Within r2SCAN meta-GGA, an O atom (neighbours Ga at 1.83 Å (which has 4 O), Ga at 1.93 Å (5 O), Ga at 2.08 Å (5 O)) in amorphous InGaZnO4 (cooled at 270 K/ps) (defect-free, quenched sample 5) (remark: not checked against measurements; a learned potential made the glass) is found to have an initial-state ΔBE(O 1s) vs. the O mean in the defect-free film of 0.14 eV.